monoclinic SrMgZn3O5 (Cm, no. 8) by LDA (remark: doubtful: it includes the strain energy of another functional's geometry) -> mixing energy relative to SrMg4O5 and SrZn4O5 in the C2/m structure -14.75 meV per atom
SrMg3ZnO5 (Cm) by PBEsol (remark: doubtful: the cell and its end members may not have kept one structure) -> mixing energy relative to SrMg4O5 and SrZn4O5 in the C2/m structure -12.83 meV per atom